Computed values

With GGA-PBEsol, we obtain for a neutral gallium-on-yttrium antisite defect in Ga3Cu4PtY2 in P-4m2 (30-atom cell, from the pure elements) a defect formation energy of 2.83 eV. With r2SCANh, we obtain for TiCaO3 in Imma a theoretical widest gap in the density of states around EF of 3.491 eV and a theoretical highest occupied to lowest unoccupied eigenvalue gap of 3.491 eV. As measured, TiCaO3 (Pnma) has a band gap of 3.62 eV. Calculations on Zr3HfN4 in P-6m2 with HSE yield an electronic density of states near the Fermi level (within about 0.4 eV) of 0.207 states/eV per atom. With r2SCAN+SOC, we obtain for AlAg3La(100) in I4mm (8.6 Å film) (remark: doubtful) an electronic density of states near the Fermi level (within about 0.2 eV) of 0.551 states/eV per atom.